r²SCAN + spin-orbit coupling gives SrAlH4I in C2/m an energy separation of the spin-split valence bands of 0.00 meV, a linear-in-k valence-band spin-splitting parameter of 0.00 eV Å, a magnitude of the conduction-band spin splitting of 0.00 meV and a coefficient α of the linear-in-k spin splitting in the conduction band of 0.00 eV Å.
r²SCAN + spin-orbit coupling gives tetragonal AgK5O2Se in P4/mmm an energy separation of the spin-split valence bands of 0.00 meV, a linear-in-k valence-band spin-splitting parameter of 0.00 eV Å, a magnitude of the conduction-band spin splitting of 0.00 meV and a coefficient α of the linear-in-k spin splitting in the conduction band of 0.00 eV Å.
r²SCAN + spin-orbit coupling gives monoclinic AgAlGe2O6 in C2/c an energy separation of the spin-split valence bands of 0.00 meV, a linear-in-k valence-band spin-splitting parameter of 0.00 eV Å, a magnitude of the conduction-band spin splitting of 0.00 meV and a coefficient α of the linear-in-k spin splitting in the conduction band of 0.00 eV Å.
r²SCAN + spin-orbit coupling gives trigonal BaO8PdV2 in P-3 an energy separation of the spin-split valence bands of 0.00 meV, a linear-in-k valence-band spin-splitting parameter of 0.00 eV Å, a magnitude of the conduction-band spin splitting of 0.00 meV and a coefficient α of the linear-in-k spin splitting in the conduction band of 0.00 eV Å.
r²SCAN + spin-orbit coupling predicts that NaLiGe2Cl6 in R3 has an energy separation of the spin-split valence bands of 0.00 meV, a linear-in-k valence-band spin-splitting parameter of 0.06 eV Å, a magnitude of the conduction-band spin splitting of 8 meV and a coefficient α of the linear-in-k spin splitting in the conduction band of 0.14 eV Å.
r²SCAN + spin-orbit coupling gives monoclinic Cl6NaRb2Tl3 in C2/m an energy separation of the spin-split valence bands of 0.00 meV, a linear-in-k valence-band spin-splitting parameter of 0.00 eV Å, a magnitude of the conduction-band spin splitting of 0.00 meV and a coefficient α of the linear-in-k spin splitting in the conduction band of 0.00 eV Å.
r²SCAN + spin-orbit coupling gives monoclinic Ca2PaSe6Tl3 in C2/m an energy separation of the spin-split valence bands of 0.00 meV, a linear-in-k valence-band spin-splitting parameter of 0.00 eV Å, a magnitude of the conduction-band spin splitting of 0.00 meV and a coefficient α of the linear-in-k spin splitting in the conduction band of 0.00 eV Å.
r²SCAN + spin-orbit coupling predicts that rhombohedral Cs3S8Sc3Ti in R-3m has an energy separation of the spin-split valence bands of 0.00 meV, a linear-in-k valence-band spin-splitting parameter of 0.00 eV Å, a magnitude of the conduction-band spin splitting of 0.00 meV and a coefficient α of the linear-in-k spin splitting in the conduction band of 0.00 eV Å.
r²SCAN + spin-orbit coupling gives tetragonal F4PbSr in P4/mmm an energy separation of the spin-split valence bands of 0.00 meV, a linear-in-k valence-band spin-splitting parameter of 0.00 eV Å, a magnitude of the conduction-band spin splitting of 0.00 meV and a coefficient α of the linear-in-k spin splitting in the conduction band of 0.00 eV Å.
r²SCAN + spin-orbit coupling gives rhombohedral NbSSe3Tl3 in R3m an energy separation of the spin-split valence bands of 12 meV, a linear-in-k valence-band spin-splitting parameter of 0.32 eV Å, a magnitude of the conduction-band spin splitting of 30 meV and a coefficient α of the linear-in-k spin splitting in the conduction band of 0.32 eV Å.
r²SCAN + spin-orbit coupling predicts that tetragonal PtSe in P42/m has an energy separation of the spin-split valence bands of 0.00 meV, a linear-in-k valence-band spin-splitting parameter of 0.00 eV Å, a magnitude of the conduction-band spin splitting of 0.00 meV and a coefficient α of the linear-in-k spin splitting in the conduction band of 0.00 eV Å.
r²SCAN + spin-orbit coupling gives tetragonal CaGeLi2Se4 in I-42m an energy separation of the spin-split valence bands of 0.00 meV, a linear-in-k valence-band spin-splitting parameter of 0.07 eV Å and a magnitude of the conduction-band spin splitting of 0.00 meV.
r²SCAN + spin-orbit coupling gives KNa4H5 in C2/m an energy separation of the spin-split valence bands of 0.00 meV, a linear-in-k valence-band spin-splitting parameter of 0.00 eV Å, a magnitude of the conduction-band spin splitting of 0.00 meV and a coefficient α of the linear-in-k spin splitting in the conduction band of 0.00 eV Å.
r²SCAN + spin-orbit coupling predicts that monoclinic As2I2SeTe in Pm has an energy separation of the spin-split valence bands of 140 meV, a magnitude of the conduction-band spin splitting of 25 meV and a coefficient α of the linear-in-k spin splitting in the conduction band of 0.77 eV Å.
r²SCAN + spin-orbit coupling predicts that rhombohedral Au3FrRb2Sb2 in R-3m has an energy separation of the spin-split valence bands of 0.00 meV, a linear-in-k valence-band spin-splitting parameter of 0.00 eV Å, a magnitude of the conduction-band spin splitting of 0.00 meV and a coefficient α of the linear-in-k spin splitting in the conduction band of 0.00 eV Å.
r²SCAN + spin-orbit coupling predicts that orthorhombic B2InNbO6 in Pmn21 has an energy separation of the spin-split valence bands of 0.00 meV and a magnitude of the conduction-band spin splitting of 0.00 meV.